With hybrid DFT (HSE06), we obtain for Mo1 Rb2 S1 Se2 in C2/m a theoretical lowest direct bandgap of 1.28 eV.